transition-state theory on rev-vdW-DF2//r2SCAN+rVV10 predicts that bis(hexafluoroacetylacetonato)copper adsorbed on a full inhibitor layer of aniline (bound by aniline → C6H6N* + ½ H2; 5.4 per nm²) on bare Cu(111) (1.48 nm² cell) (remark: not checked against measurements; crowded by its periodic images; with estimated vibrations) has a Arrhenius activation energy of molecular desorption (250 °C) of 0.88 eV, a log10 of the rate constant of molecular desorption in s⁻¹ (150 °C) of 8.3, a log10 of the rate constant of molecular desorption in s⁻¹ (250 °C) of 10.3 and a log10 of the rate constant of molecular desorption in s⁻¹ (350 °C) of 11.7.
transition-state theory on r2SCAN+rVV10 gives the reaction O-H* + MoO2Cl2 → O-MoO2Cl* + HCl on monoclinic HfO2(001) after amination to coverages of 3.8 nm⁻² bridging NH2 and 3.8 nm⁻² bridging OH (at a gas pressure of 10 Pa, in a 1.06 nm² simulation cell) (remark: this method missed its lab check on sticking probabilities; a lower path may exist; the products lie above the transition state; the saddle may be that of another motion; the slab has a lower form; with estimated vibrations) a log10 of the prefactor of the reaction from the adsorbed state in s⁻¹ (250 °C) of 13.1 and a log10 of the rate constant of the reaction from the adsorbed state in s⁻¹ (250 °C) of 1.5.
transition-state theory on optB88-vdW//r2SCAN+rVV10 gives WOCl4 adsorbed on a full inhibitor layer of (dimethylamino)trimethylsilane (bound by SiMe3(NMe2) → SiC5H14N* + ½ H2; 2.0 per nm²), less one molecule per cell, on clean W(110) surface (at a gas pressure of 10 Pa, in a 1.48 nm² simulation cell) (remark: not checked against measurements; with estimated vibrations) a log10 of the equilibrium fractional coverage by the intact molecule, ignoring reactions (400 °C) of 0.0.
transition-state theory on ωB97M-V//r2SCAN+rVV10 gives bis(N,N'-diisopropylacetamidinato)manganese adsorbed on amorphous SiO2 surface bearing 4.1 OH groups per nm² (1.45 nm² surface unit cell) (remark: not checked against measurements; one patch of a glass that a learned potential made; the slab has a lower form) a Arrhenius activation energy of molecular desorption (250 °C) of 1.84 eV, a log10 of the rate constant of molecular desorption in s⁻¹ (150 °C) of -0.3, a log10 of the rate constant of molecular desorption in s⁻¹ (250 °C) of 3.9, a log10 of the rate constant of molecular desorption in s⁻¹ (350 °C) of 6.7 and a log10 of the rate constant of molecular desorption in s⁻¹ (450 °C) of 8.7.